- AuAg2PdIn [R3m, #160]: r²SCAN+rVV10 density of states within about 0.2 eV of the Fermi level 0.297 states/eV per atom
- AgCu5Sn2 [Pm]: PBEsol (remark: doubtful) density of states within about 0.2 eV of the Fermi level 0.277 states/eV per atom
- lonsdaleite (carbon), at 2 GPa: PBEsol hole mass (harmonic mean over directions) 0.453 m_e; vs observed: C (diamond, Fd-3m): hole mass = 1.1 m_e (single crystal, 1e+16 carriers per cm³, 300 K, type IIb, p-type, optical)
- Sn2GeSi [I2_12_12_1, #24]: PET-OMat-S (machine-learned potential) lowest optical phonon at the zone centre (negative if imaginary) 53.93 cm⁻¹
- NbWSi4 [C2/m, #12], +1.5% strain along [010], no Poisson relaxation: PET-OMAD-S (machine-learned potential) energy relative to the unstrained cell 3.030 meV/atom, uniaxial stress, positive in tension 4.566 GPa
- TaWN2 [P3m1], -1% uniaxial strain along [0001]: r2SCAN density of states within about 0.2 eV of the Fermi level 0.695 states/eV per atom, mean Fermi velocity 2.909 10⁵ m/s, energy relative to the unstrained cell 1.111 meV/atom, uniaxial stress, positive in tension -3.079 GPa
- Ni3Au [R-3m, #166]: SevenNet-l3i5 (machine-learned potential) volume 13.2 Å³/atom
- B2Al2P3As [Amm2, #38]: PBEsol density 3.107 g/cm³, mean distance to the nearest neighbour 2.124 Å, lattice constant a 3.527 Å, lattice constant b 7.001 Å, lattice constant c 10.54 Å, mean distance from the B site to its 4 nearest neighbours 2.071 Å
- Sn6SSe3Te2 [C2/m, #12]: PET-OMat-S (machine-learned potential) volume 29.0 Å³/atom
- tetragonal PTO: PBE0 calculated smallest direct gap 4.591 eV
- GeS, sheet: PBE+D3(BJ) ionization energy 4.81 eV
- GeGa2Te4 [R-3m, #166], at 3 GPa: r²SCAN+D3(BJ) change in volume -7.812 %
- sulfur [P3_121, #152]: SevenNet-0 (machine-learned potential) (remark: doubtful: it relaxed to a cell whose proportions differ from the given one's by over 8%) shear modulus (Hill average) 1.78 GPa, Young's modulus (Hill average) 4.53 GPa, elastic constant C11 2.73 GPa, elastic constant C12 1.43 GPa, elastic constant C13 0.94 GPa, elastic constant C33 30.31 GPa; vs observed: S (Fddd): Young's modulus = 19.5 GPa; S (orthorhombic, Fddd): shear modulus = 5.3 GPa (single crystal, 298 K, isotropic average)
- B2Al2N3P [Pmm2, #25]: LDA formation energy -0.85 eV/atom
- Co4GeSi3 [P2_1, #4], under uniaxial strain of +3.6% in the [010] direction: GFN1-xTB (tight binding) energy relative to the unstrained cell 5.061 meV/atom, uniaxial stress, positive in tension 3.877 GPa
- ZrSiC2 [P6_3mc, #186], +1.5% biaxial strain in (0001), no Poisson relaxation: PBE mean distance to the nearest neighbour 1.998 Å, shortest distance from Si to its first shell of neighbours 1.913 Å, longest distance from Si to its first shell of neighbours 2.025 Å
- Co2PdNi [R-3m, #166], -2% equibiaxial strain in (0001): PBEsol net magnetic moment 1.04 μB/atom
- KSrCO3F [P-6m2], +4.5% uniaxial strain along [0001], other dimensions held: PBEsol static dielectric constant 14.1
- PdNi2 [C2/c, #15], +1.6% equibiaxial strain in (010): PBEsol net magnetic moment 0.59 μB/atom
- MoVS4, free-standing 2D crystal, ΔL/L0 = +2% along the in-plane direction orthogonal to a shortest lattice vector, other dimensions clamped: WC density of states within about 0.2 eV of the Fermi level 0.512 states/eV per atom
- Ir4Cd [R-3m], -1.5% biaxial strain in the (0001) plane: PET-OMat-S (machine-learned potential) volume 15.1 Å³/atom
- TaSnS2Se2, free-standing 2D crystal, in-plane εxx = εyy = -0.8%: PBE density of states within about 0.2 eV of the Fermi level 0.425 states/eV per atom, energy relative to the unstrained cell 0.365 meV/atom, mean in-plane stress, positive in tension -0.479 N/m
- W2MoS3Se3, sheet, +2.4% uniaxial strain in its plane, at right angles to a shortest lattice vector: r2SCAN (remark: doubtful) electron affinity 4.00 eV
- TlCuO [Cmme, #67]: PBE (remark: doubtful) mean distance from the Tl site to its 2 nearest neighbours 2.596 Å
- indium monosulfide [P6_3/mmc, #194], at 1.5 GPa: PET-MAD-S 1.6 (machine-learned potential) (remark: doubtful: it includes the strain energy of another functional's geometry) enthalpy relative to the C2/m structure 272.8 meV/atom
- Sn2NF4Br [Pmmm, #47]: PET-MAD-S 1.6 (machine-learned potential) formation energy -1.23 eV/atom
- Cd4Se3Te [P4/mmm, #123]: SevenNet-0 (machine-learned potential) (remark: doubtful: it includes the strain energy of another functional's geometry) formation energy -0.42 eV/atom
- La2AuCoSb4 [P-4m2, #115], -1.5% equibiaxial strain in (001): LDA lattice constant a 4.275 Å, lattice constant c 10.40 Å, density 8.919 g/cm³, mean distance to the nearest neighbour 2.891 Å, shortest distance from Sb to its first shell of neighbours 2.676 Å, longest distance from Sb to its first shell of neighbours 3.341 Å
- TiReGe [P-62m, #189], under uniaxial strain of +1% in the [11-20] direction: LDA calculated band gap 0.00 eV
- tungsten disulfide, free-standing 2D crystal, in-plane εxx = εyy = +0.5%: GFN1-xTB (tight binding) energy relative to the unstrained cell 0.639 meV/atom, mean in-plane stress, positive in tension 0.682 N/m
- Ruddlesden-Popper Sr2MoO4: optB88-vdW density of states within about 0.2 eV of the Fermi level 0.372 states/eV per atom
- WMo2S6 [Cm, #8], +1.5% equibiaxial strain in (001): vdW-DF2 calculated band gap 0.62 eV